bare CoSi2(111), ending in a Si-Co-Si trilayer, ordered monolayer of the thiol C12H26S (R-SH → RS* + ½ H2, R = dodecyl), grafting density 3.28 molecules/nm², 2 per simulation cell by rev-vdW-DF2 (remark: this kind of calculation missed its lab check) => SAM thickness (uncoated surface's top atom to molecules' top atom, H atoms excluded) 11.1 Å
rutile TiO2, clean (110) surface, ordered monolayer of the amine C18H39N (R-NH2 → RNH2*, R = octadecyl), grafting density 2.61 molecules/nm², 1 per simulation cell by rev-vdW-DF2 (remark: this kind of calculation missed its lab check; sensitive to the slab's thickness) => SAM thickness (uncoated surface's top atom to molecules' top atom, H atoms excluded) 11.3 Å
bare WC(0001), ending in W, ordered monolayer of the amine C18H39N (R-NH2 → RNH2*, R = octadecyl), grafting density 3.9 molecules/nm², 2 per simulation cell by rev-vdW-DF2 (remark: this kind of calculation missed its lab check) => SAM thickness (uncoated surface's top atom to molecules' top atom, H atoms excluded) 17.4 Å
bare (110) surface of RuAl, ordered monolayer of the phosphonic acid C6H7O3P (R-PO(OH)2 → RPO3H* + ½ H2, R = phenyl), grafting density 3.19 molecules/nm², 2 per simulation cell by rev-vdW-DF2 (remark: this kind of calculation missed its lab check; r2SCAN+rVV10's magnetism here may be an artefact; a ring has leant over, and binds through its carbons) => SAM thickness (uncoated surface's top atom to molecules' top atom, H atoms excluded) 5.1 Å
bare Ni(111), ordered monolayer of the phosphonic acid C18H39O3P (R-PO(OH)2 → RPO3* + H2, R = octadecyl), 4.81 molecules per nm², 1 per cell by rev-vdW-DF2 (remark: this kind of calculation missed its lab check) => SAM thickness (uncoated surface's top atom to molecules' top atom, H atoms excluded) 21.3 Å
hydroxylated monoclinic ZrO2(-111), with 4.5 bridging OH per nm², ordered monolayer of the aminosilane C14H16F17NSi (O-H* + R-SiMe2(NMe2) → O-SiMe2R* + HNMe2, R = 1H,1H,2H,2H-perfluorodecyl), 2.25 molecules per nm², 1 per cell by rev-vdW-DF2 (remark: this kind of calculation missed its lab check) => SAM thickness (uncoated surface's top atom to molecules' top atom, H atoms excluded) 11.3 Å
Si(111), with one OH on each top Si atom, ordered monolayer of the aminosilane C16H37NSi (O-H* + R-SiMe2(NMe2) → O-SiMe2R* + HNMe2, R = dodecyl), grafting density 2.61 molecules/nm², 1 per simulation cell by rev-vdW-DF2 (remark: this kind of calculation missed its lab check) => SAM thickness (uncoated surface's top atom to molecules' top atom, H atoms excluded) 10.3 Å
bare TiN(100), ordered monolayer of the thiol C6HF5S (R-SH → RS* + ½ H2, R = pentafluorophenyl), 3.74 molecules per nm², 2 per cell by rev-vdW-DF2 (remark: this kind of calculation missed its lab check) => SAM thickness (uncoated surface's top atom to molecules' top atom, H atoms excluded) 7.2 Å
clean tetragonal W2N(001) with the β-Mo2N structure, ordered monolayer of the carboxylic acid C19H38O2 (R-COOH → RCOO* + ½ H2, R = octadecyl), grafting density 3.64 molecules/nm², 2 per simulation cell by rev-vdW-DF2 (remark: this kind of calculation missed its lab check) => SAM thickness (uncoated surface's top atom to molecules' top atom, H atoms excluded) 18.0 Å
bare Al(111), ordered monolayer of the alkyne C6H10 (R-C≡CH → RCC* + ½ H2, R = butyl), 4.84 molecules per nm², 1 per cell by rev-vdW-DF2 (remark: this kind of calculation missed its lab check) => SAM thickness (uncoated surface's top atom to molecules' top atom, H atoms excluded) 7.2 Å
(0001) plane of low quartz (α-SiO2) with a silanol number of 9.7 OH/nm² (all geminal), ordered monolayer of the aminosilane C10H12F5NSi (O-H* + R-SiMe2(NMe2) → O-SiMe2R* + HNMe2, R = pentafluorophenyl), grafting density 1.95 molecules/nm², 2 per simulation cell by rev-vdW-DF2 (remark: this kind of calculation missed its lab check) => SAM thickness (uncoated surface's top atom to molecules' top atom, H atoms excluded) 6.3 Å
pristine (110) facet of Cu, ordered monolayer of the carboxylic acid C19H38O2 (R-COOH → RCOO* + ½ H2, R = octadecyl), grafting density 4.46 molecules/nm², 2 per simulation cell by rev-vdW-DF2 (remark: this kind of calculation missed its lab check) => SAM thickness (uncoated surface's top atom to molecules' top atom, H atoms excluded) 20.7 Å
pristine (111) facet of Ir, ordered monolayer of the sulfonic acid C6H6O3S (R-SO3H → RSO3* + ½ H2, R = phenyl), grafting density 4.49 molecules/nm², 2 per simulation cell by rev-vdW-DF2 (remark: this kind of calculation missed its lab check) => SAM thickness (uncoated surface's top atom to molecules' top atom, H atoms excluded) 7.2 Å
pristine (0001) facet of Re, ordered monolayer of the amine C18H39N (R-NH2 → RNH2*, R = octadecyl), grafting density 5.08 molecules/nm², 1 per simulation cell by rev-vdW-DF2 (remark: this kind of calculation missed its lab check) => SAM thickness (uncoated surface's top atom to molecules' top atom, H atoms excluded) 21.9 Å
α-Al2O3 (surface orientation (0001), no adsorbates), ordered monolayer of the carboxylic acid C12H25NO2 (R-COOH → RCOO* + H*, R = 11-aminoundecyl, H* on a surface anion), grafting density 3.41 molecules/nm², 2 per simulation cell by rev-vdW-DF2 (remark: this kind of calculation missed its lab check) => SAM thickness (uncoated surface's top atom to molecules' top atom, H atoms excluded) 11.8 Å